BiK₃O₃ (I4̄3m) by r2SCAN+rVV10 -> cell volume per atom 21.3 Å^3/atom